Simulation summary

Li5ClBr4 (space group I4/mmm) by SevenNet-l3i5 (machine-learned potential) -> elastic constant C44 18.51 GPa, Poisson's ratio (Hill average) 0.262, longitudinal speed of sound in a polycrystal 3.925 km/s, transverse speed of sound in a polycrystal 2.228 km/s, elastic Debye temperature 270.3 K
MgSiO3 (space group R3c, #161), uniaxial ε_[1-100] = -2.4%, ε_⊥ = 0 by MACE-MPA-0 (machine-learned potential) -> lowest optical phonon at the zone centre (negative if imaginary) 269.3 cm⁻¹